Simulation summary

Within r²SCAN, GeSi6C7 in P6_3, #173 is found to have a computed energy band gap of 2.70 eV.
Within r²SCAN+rVV10, Pb13Bi10Te15 in Cm, #8 is found to have a volume per atom of 34.4 Å^3/atom.
Ni3Mn3V4O16 in R32, #155 was studied in r²SCAN+U, where its volume per atom equals 11.3 Å^3/atom.
Within r²SCAN+rVV10, a neutral Cd vacancy in Cs2HgCd2Te4 in Ibam is found to have a net magnetic moment of the vacancy supercell relative to the pristine supercell of 0.00 Bohr magnetons.
Within r²SCAN, Zn2SnSiP4 in I-4, #82 is found to have an effective hole mass mh* along the direction of largest mass of 0.47 mₑ, a separation ΔE between the top valence band and the next lower band at the hole band edge of 0.00 eV, a smallest energy separation to the next band among states near the valence band maximum of 0.00 eV and a magnitude of the exchange splitting of the valence band edge of 0.00 eV.
Within r²SCAN, CaHf2N3 in P-3m1, #164 is found to have a shear modulus of elasticity of 157 GPa and a Young's modulus of elasticity of 377 GPa.
Within r²SCAN+rVV10, a (111)-oriented surface of LiPt2Al in Fm-3m, #225 is found to have a γ_surf of 1.79 J m⁻².
Within r²SCAN+D4, Sc6AsTe7I7 in P321, #150 is found to have a formation enthalpy of -1.24 eV per atom.
The (100) surface of Zn2SbN3 in Imm2 was studied in r²SCAN+rVV10, where its γ_surf equals 1.52 J m⁻².
Within PBE0, NaAgBeSiS4 in I-4 is found to have a volume per atom of 19.6 Å^3/atom.
A (0001)-oriented surface of CsCaGeTe3 in P-31m, #162 was studied in r²SCAN+rVV10, where its semilocal ionization energy equals 2.51 eV and its electron affinity (semilocal DFT) equals 0.68 eV.
A (100)-oriented surface of Cs2Cu2MgI3Br3 in P2_1/m, #11 was studied in r²SCAN+rVV10, where its γ_surf equals 0.21 J m⁻².